First-principles data

compound & system & method & remark & result \\
\hline
aqueous species Ti(OH)$_2$(H$_2$O)$_4$⁺ & six-coordinate octahedral, total spin 1/2 & ωB97M-V/SMD//B3LYP-D4 with no outer waters & - & Ti–hydroxido Wiberg BO 0.80; smallest Wiberg bond order among the Ti–OH2 bonds 0.26; highest Wiberg bond index (WBI) between Ti and a coordinated water molecule 0.32 \\
amorphous In-Zn oxide (In:Zn = 2:1) & Zn atom (bonded to 5 O; 3.60 Å from the defect) at interstitial H (charge -1; as a hydroxyl; nearest metals Zn at 2.2 Å, In at 2.6 Å, Zn at 2.9 Å, In at 3.1 Å and In at 3.1 Å) & HSE06 on r2SCAN geometries & such values missed their lab check; a learned potential made the glass; the structure isn't a minimum in HSE06; it may ionize in a larger cell; metals trap two of the electrons, and in HSE06 such forms are almost never as stable as charge +1; includes a lasting rearrangement of the glass & zinc-67 quadrupolar coupling C_Q 12.9 MHz \\
gas-phase electron-impact dissociative ionization IrI$_2$ + e⁻ → I⁺ + IrI + 2e⁻ & - & r2SCAN-D4//ωB97X-D3(BJ) & not checked against measurements; includes a large, rough spin-orbit shift & thermochemical threshold E$_{th}$(0 K) 13.42 eV \\
La_Si in an amorphous-SiO$_2$ stack between Mo(110) electrodes carrying 1.8×10¹⁴ additional O per cm² & 7.2 angstrom from the electrode's outer atomic plane at interface no. 1, inside non-crystalline SiO$_2$, bonding partners 4 O, 8.9×10¹³ per square centimetre & DFT-HSE06 & one site in one model & number of electrons the electrode gains from the defect, from Bader analysis 0.01; La–O bond length, the shortest bond of the La atom 2.14 angstrom; net Bader charge of the La atom 2.27 e \\
Ca-doped polar orthorhombic ZrO$_2$ (Pca2₁) with Ca on 9.38% of cation sites and charge-compensating vacancies on 4.69% of O sites & fully relaxed, single Zr$_{29}$Ca$_3$O$_{61}$ SQS & r2SCAN+rVV10 & the polar phase is strongly distorted & mean strain-clamped static permittivity, electronic plus ionic 27.4; long-axis (a) static dielectric constant, strain-clamped 24.3; static dielectric constant along b at fixed strain 26.2; ε$_{cc}$(0) at fixed strain, c being the polar axis 31.8 \\
clean (110) surface of tungsten & full inhibitor layer of pyrrole (bound by pyrrole → C4H4N* + ½ H2), 1.48 nm² supercell, coverage of 4.7 molecules/nm² & r2SCAN+rVV10 & the full layer is unfavourable at 200 °C and 100 Pa & widest opening diameter with the most weakly bound molecule removed 3.0 angstrom; fraction of the surface shadowed by the molecules' van der Waals spheres 0.97; largest opening diameter 0.9 angstrom; mean h$_{top}$ of the molecules, measured from the surface 4.0 angstrom \\
gas-phase dissociation In(allyl)Me2 → In(allyl)Me + CH3 & - & r2SCAN-D4//ωB97X-D3(BJ) & not checked against measurements & bond dissociation energy at 0 K 2.35 eV \\
gaseous Ga(C6H14PSe2)3 (C6H14PSe2 has SMILES CC(C)P(=[Se])([Se-])C(C)C) & from the crystal with space group P21/c, 4 formula units per primitive cell & rev-vdW-DF2 & - & permanent dipole moment 2.54 D; average Ga-Se bond distance 2.701 angstrom \\
a-InGaZnO$_4$ (cooling rate 3 K/ps) & Zn atom (neighbours O at 1.93, 1.97, 2.09 and 2.19 Å; H at 1.82 Å; nearest metal In at 2.95 Å; 1.82 Å from the defect) at interstitial H (charge -1; as H on metal; nearest metals Zn at 1.8 Å, In at 2.0 Å, In at 2.4 Å, Ga at 2.7 Å and Ga at 2.7 Å) & DFT-r2SCAN & such values missed their lab check; a learned potential made the glass; usually not the lowest form at this charge & zinc-67 quadrupolar coupling C_Q -14.9 MHz; electric field gradient asymmetry parameter 0.80 \\
bare AlN(10-10) & intact adsorbed SF6, coverage 1.08 per nm² & r2SCAN on r2SCAN+rVV10 geometries & at best metastable, as a reacted form is lower & adsorption-induced vacuum level shift ΔE$_{vac}$ (relative to the surface without adsorbate) -0.65 eV \\
gas-phase ion-pair formation e⁻ + ZnH(NHtBu) → Zn(NHtBu)⁺ + H⁻ + e⁻ & - & ωB97M-V//ωB97X-D3(BJ) & not checked against measurements & thermochemical threshold E$_{th}$(0 K) 10.16 eV \\
gaseous GaH(PH3) & name: hydrido(phosphine)gallium & ωB97X-D3(BJ) & - & center–ligand internuclear distance R(Ga–H) 1.694 angstrom; internuclear separation R(Ga–P) 2.772 angstrom; H–Ga–P angle 71 degrees \\
clean (0001) surface of cobalt & reaction [C2H5O]* + MoO2Cl2 → Cl* + [C2H5O]MoO2Cl* at a full inhibitor layer of ethanol (bound by EtOH → C2H5O* + ½ H2; 5.4 per nm²), less one molecule per cell,, 1.47 nm² supercell & optB88-vdW//r2SCAN+rVV10 & not checked against measurements; the reference layer relaxed to a lower form & reaction energy to the adsorbed products, relative to the separated reactants -2.54 eV; overall reaction energy, separated reactants to separated products -0.55 eV \\
electron-impact fragmentation of PH$_2$(NH$_2$) gas into the positive ion PH$_2$⁺ and the negative ion NH$_2$⁻ & - & CCSD(T)//ωB97X-D3(BJ) & not checked against measurements & thermochemical threshold E$_{th}$(0 K) 12.23 eV \\
the reaction Al(CH3)3Cl* + Rh(PF3)2* → Rh(CH3)(PF3)2* + Al(CH3)2Cl* on Al/Rh-terminated RhAl(110) & - & harmonic transition-state theory on r2SCAN+rVV10//rev-vdW-DF2 & the same calculation in rev-vdW-DF2 missed its lab check on barriers; a pose with a barely broken bond is lower; only an estimate, as no saddle converged; further bonds break past the saddle & base-10 logarithm of the per-site forward rate constant in s⁻¹ at 200 °C and unit coverages -1.3; base-10 logarithm of the per-site forward rate constant in s⁻¹ at 300 °C and unit coverages 1.2; base-10 logarithm of the per-site forward rate constant in s⁻¹ at 400 °C and unit coverages 3.0 \\
gaseous GeHCl & name: chlorogermylene & CCSD(T)//ωB97X-D3(BJ) & not checked against measurements & ionization energy (adiabatic) 9.43 eV; vertical EA 1.11 eV; electron affinity E(optimized neutral) − E(optimized anion) 1.28 eV; vertical detachment energy of the anion 1.42 eV \\